First-principles data

Compound  System  Theory  Remark  Thermodynamic charge transition level ε(+4/+3) relative to the valence band maximum of monolayer WS2 [eV]
V_O + 2H defect close to the a-HfO2/1L-WS2 interface  1.1 Å deep in a-HfO2, measured from interface 1  r²SCAN+rVV10  one site in one model; one charge is only metastable; the passivant doesn't stay bonded at the defect; the defect moves or rebonds away from this site; the same calculation in HSE06 missed its lab check  2.72